- tetragonal Cd3Lu4Ga (P4/mmm, tetragonal): PBEsol density of states within about 0.2 eV of the Fermi energy 0.710 states/eV per atom
- cubic AgPd2Zn (Fm-3m, cubic), initial symmetry I4/mmm: PET-MAD-S 1.6 (machine-learned potential) formation energy -0.3 eV atom⁻¹